Formula & System & Theory & Remark & Result \\
\hline
isolated neutral Cs–Re atom pair & lowest electronic state found, head-on collision, by centre-of-mass energy & scalar-relativistic Hartree-Fock & not checked against measurements & distance of closest approach r$_0$ at E = 300 eV 1.027 Å; distance of closest approach r$_0$ at E = 1000 eV 0.765 Å; distance of closest approach r$_0$ at E = 3000 eV 0.562 Å \\
anatase (TiO$_2$) & missing Ti atom, charge -1, spin 1/2, about Cs symmetry, nucleus: O with 1 O at 1.31 Å and 1 Ti at 2.04 Å, part of the defect and with the most spin & hybrid DFT (HSE06) & this charge is never the stable one; the state is in doubt & ¹⁷O HFC principal value A$_{ii}$ (lowest in magnitude) 51.9 MHz; oxygen-17 hyperfine interaction tensor eigenvalue with the middle absolute value 60.7 MHz; oxygen-17 hyperfine interaction tensor eigenvalue farthest from zero -242 MHz; core-polarisation term of the isotropic ¹⁷O HFCC 84.3 MHz \\